Computed values

With vdW-DF-cx, we obtain for a (100) slab of Rb2CrCl4 (space group I4/mmm) (t_film = 9.9 Å) a work function of 3.24 eV.
With vdW-DF2, we obtain for a (100) slab of Fe2ZnAl (space group I-4m2) (t_film = 5.4 Å) a work function of 4.14 eV.
Calculations on a (001) slab of RhSb (space group Pnma) (t_film = 12.6 Å) with HSE06 hybrid DFT yield a work function of 4.70 eV.
Calculations on a (0001) slab of SnSb3 (space group R-3m) (t_film = 11.0 Å) with r2SCAN+SOC yield a work function of 4.62 eV.
Calculations on a (11-20) slab of Pt3Ag (space group R-3m) (t_film = 6.9 Å) with v2-sregTM yield a work function of 4.68 eV.
With DFT (PBEsol), we obtain for the (10-10) surface of Ta3Nb3Pt2 (space group R32) (8.4 Å film) a work function of 4.15 eV.
With optB88-vdW, we obtain for a (010) slab of RuInO4 (space group P2/c) (t_film = 11.4 Å) (remark: not the ground state; doubtful) a work function of 5.46 eV.
With HSE06+D3(BJ), we obtain for a sheet of ZrSnS2Te2 (space group Pm) (2 layers) (remark: doubtful) a work function of 5.63 eV.
Calculations on a (100) slab of Ti3AuAl2 (space group Cmmm) (t_film = 7.8 Å) with HSE06 hybrid DFT yield a work function of 4.05 eV.
With vdW-DF2, we obtain for a (100)-oriented slab of MgPt2In (t_film ≈ 8 Å, surface ∥ parent {110}_tet, Al replacing the outermost In) a work function of 4.19 eV.
Calculations on a (10-11) slab of Mn3Ga4 (space group R-3m) (t_film = 7.1 Å) with HISS yield a work function of 4.05 eV.
Calculations on a (100) slab of LaPdMnGe2 (space group I-4m2) (t_film = 6.4 Å) with r2SCAN meta-GGA yield a work function of 3.78 eV.
Calculations on a (001) slab of perovskite GdTiO3 (t_film = 8.0 Å) with r2SCAN+SOC (remark: doubtful: the cells may be in different spin or electronic states, so their differences needn't come from the stated change) yield a work function of 2.71 eV.
Experimentally, Ag (Fm-3m) has a work function of 4.7 eV (mean of literature values). Calculations on a (11-20) slab of 4H hexagonal Ag (t_film = 5.7 Å) with SCAN+rVV10 (remark: doubtful) yield a work function of 4.23 eV.
With HSEsol, we obtain for a (100) slab of Zr4N3 (space group I4/mmm) (t_film = 4.5 Å) (remark: doubtful) a work function of 2.50 eV.
Calculations on a (110) slab of ScCu2Al (space group Fm-3m) (t_film = 8.7 Å) with SOGGA yield a work function of 3.87 eV.
Calculations on the (001) surface of RuN2 (space group Pnnm) (4.0 Å film) with r2SCAN+SOC yield a work function of 3.67 eV.
With HSE12, we obtain for a (010) slab of Sc2TiRu3Si3 (space group Amm2) (t_film = 5.8 Å) a work function of 3.88 eV.
Calculations on the (110) surface of VPd (space group P4/mmm) (3.8 Å film) with DFT (PBEsol) yield a work function of 4.50 eV.
Calculations on a (001)-oriented slab of Fe3Co4 (thickness ≈ 10 Å, indexed as {100} in the underlying cubic cell, Ni substituted for the outermost Co) with WC yield a work function of 4.24 eV.
With HSE06 hybrid DFT, we obtain for a (100)-oriented slab of CuFeSb (about 8 Å thick, with gold in place of the outermost copper) (remark: doubtful) a work function of 4.63 eV.
With HSE12s, we obtain for the (11-20) surface of Ag3Cu2Al3 (space group R3m) (5.7 Å film) a work function of 4.05 eV.
With SOGGA, we obtain for a (101) slab of TiAu4 (space group I4/m) (t_film = 13.5 Å) a work function of 5.06 eV.
With HSE06 hybrid DFT, we obtain for the (11-20) surface of Hf2TaC2N (space group P3m1) (9.6 Å film) a work function of 3.26 eV.